Calculated properties

Within r2SCAN meta-GGA, a trigonal CdHg₂SeTe₂(112̄0) slab (P3m1) (4.6 Å thin film) is found to have an electron affinity of 3.64 eV.
Within revPBE, a monoclinic LuTaO₄(010) slab (Pc) (15.1 Å thin film) is found to have an electron affinity of 3.27 eV.